PBEsol gives W48N12O40 with an amorphous structure (amorphized by a melt-quench cycle) (remark: a learned potential made the glass) a typical d_NN(N–N) of 2.85 Å, a representative nearest-O distance for N atoms of 2.62 Å, a representative nearest-W distance for N atoms of 1.95 Å, a typical d_NN(O–O) of 2.54 Å, a representative nearest-W distance for O atoms of 1.94 Å and a typical d_NN(W–W) of 2.60 Å.